| compound | symmetry | functional | bulk elastic modulus [GPa] |
|---|---|---|---|
| Re4S4Te3Se | R3m, no. 160 | PBEsol | 85 |
| Mg4S2SeTe | Cm, no. 8 | PBEsol | 47 |
| Na2CdZrO4 | I-4 | MACE-MPA-0 (machine-learned potential) | 51 |
| AlB3N3As | Pm, no. 6 | SevenNet-l3i5 (machine-learned potential) | 130 |
| beryllium mercury oxide BeHg2O3 | Imm2, no. 44 | MACE-MPA-0+D3(BJ) (machine-learned potential) | 117 |
| magnesium cadmium zinc telluride Mg2CdZnTe4 | Amm2, no. 38 | PET-OMAD-S+D3(BJ) (machine-learned potential) | 43 |
| Ti-Pt-In compound TiPtIn | P6_3/mmc, no. 194 | PET-OMat-S (machine-learned potential) | 134 |
| TaNbN2 | Amm2 | PET-OMat-S (machine-learned potential) | 338 |
| palladium germanide Pd4Ge | Cmmm, no. 65 | HSE06 | 158 |
| strontium zinc aluminum silicide SrZn2AlSi | I4mm, no. 107 | PET-OMat-S (machine-learned potential) | 54 |
| Pt-Rh-Cu-Al compound PtRhCuAl3 | Pmm2, no. 25 | PBEsol | 139 |
| tristrontium aluminate | I4/mmm, no. 139 | PBEsol | 131 |
| Ba-Mg-In compound BaMg6In2 | P4/mmm, no. 123 | r2SCAN | 38 |
| Ni-Au-Ag compound Ni2AuAg3 | P4/mmm, no. 123 | PBEsol | 155 |
| barium titanium phosphide BaTiP2 | R-3m, no. 166 | PBEsol | 76 |
| Ba-Ag-Cu-Bi compound Ba2AgCuBi2 | P-6m2, no. 187 | HSE06 | 38 |